Computed values

| crystal | symmetry | system | theory | cleavage energy [J/m²] |
|---|---|---|---|---|
| Zr2TiSnN4Cl4 | Fmm2 | sheet, 3 layers | r2SCAN+D3(BJ) | 0.25 |